Simulation summary

| Compound | Symmetry | System | Theory | Remark | Result |
|---|---|---|---|---|---|
| Y2ZnGa3(11-20) | P3m1 | 4.3 Å film | PET-MAD-S 1.6 (machine-learned potential) | - | γ_surf 1.3 J/m^2 |
| Ca3Pd7Ag2 | C2/m | neutral interstitial silver, 36-atom cell | DFT (r2SCAN) | - | DOS near E_F (about ±0.4 eV) 0.398 states/eV per atom |
| CoAl3 | P-3m1 | neutral vacancy on the aluminum sublattice (12-fold site), 36-atom cell | DFT (r2SCAN) | - | DOS near E_F (about ±0.4 eV) 0.496 states/eV per atom; spin polarization near the Fermi level -27.84 %; maximum spin magnetic moment on a single atom 1.087 μ_B |
| Pt5Cu | C2/m | - | DFT (PBEsol) | - | theoretical band gap 0.0 eV |
| Ta4NbSe4 | I4/m | - | SCAN+rVV10 | - | DOS near E_F (about ±0.4 eV) 0.487 states/eV per atom |
| Cr2TaNbC4 | R-3m | (11-20) surface, 7.7 Å film | HISS | doubtful: it includes the strain energy of another functional's geometry | γ_surf 3.9 J/m^2 |
| ScZn2Ga | P4/mmm | - | hybrid DFT (HSE06) | - | DOS near E_F (about ±0.4 eV) 0.440 states/eV per atom; polycrystalline shear modulus in the Voigt-Reuss-Hill approximation 46.90 GPa; Hill-averaged Young's modulus 117.8 GPa; second-order elastic constant C11 119.2 GPa; second-order elastic constant C12 77.73 GPa; second-order elastic constant C13 51.20 GPa |
| Ca2AgAl7 | P-4m2 | substitutional cadmium impurity at the silver site, 1 in 4 | r2SCAN+SOC | doubtful: it includes the strain energy of another functional's geometry | energy of substitution 0.2 eV |
| TaS2H | R3m | two-dimensional crystal, 4 layers | HSE06+D3 | - | theoretical band gap 2.9 eV |
| U2BiN2(101) | I4/mmm | 11.0 Å film | DFT (PBEsol) | - | DOS near E_F (about ±0.2 eV) 1.759 states/eV per atom; spin polarization near the Fermi level 93.84 %; maximum spin magnetic moment on a single atom 1.279 μ_B |
| rhombohedral Ni3Se2 | R32 | (10-10) surface, 10.3 Å film | MS1 | - | theoretical band gap 0.0 eV |
| Ti5Sn | - | slab cut parallel to the (100) plane, about 8 Å thick | DFT (PBEsol) | - | cell length a 3.974 Å; cell length b 12.98 Å; average nearest-neighbor distance 2.741 Å; separation of the outermost nuclei along the surface normal 6.457 Å |
| LaYPdCu | F-43m | - | DFT (r2SCAN) | - | cell length a 7.159 Å |
| Ba2Pd3As3 | Immm | neutral vacancy on the barium sublattice (next to 6 As and 8 Pd), 32-atom cell, from the pure elements | GAM | doubtful: it includes the strain energy of another functional's geometry | formation enthalpy 2.4 eV |
| HfZr4TiN6 | Pm | neutral vacancy on the nitrogen sublattice (next to 2 Hf, 1 Ti and 3 Zr), 24-atom cell | DFT (r2SCAN) | - | average outward displacement of the defect's nearest neighbors 0.040 Å; largest atomic shift in the host crystal 0.097 Å |
| K2VCl3F | Immm | - | hybrid DFT (HSE06) | not the ground state | theoretical largest gap near E_F 3.163 eV; theoretical E_LUMO − E_HOMO 3.163 eV; maximum spin magnetic moment on a single atom 2.404 μ_B |